Calculated properties

crystal	space group	case	method	remark	result
ZrHfO₄	P1̄	Re incorporated on the Hf sublattice (Re_Hf), ordered phase of the alloy	DFT (r2SCAN)	the spin is unsure	local moment on the Re atom (charge +2, in its PAW sphere) 0.81 μB; local moment on the Re atom (charge +1, in its PAW sphere) 1.61 μB; local moment on the Re atom (charge 0, in its PAW sphere) 2.48 μB; local moment on the Re atom (charge -1, in its PAW sphere) 1.75 μB
Ga3AlP4	P-43m	Re on Ga's site, an ordered alloy	DFT (r2SCAN)	the spin is unsure	local moment on the Re atom (charge -1, in its PAW sphere) 0.42 μB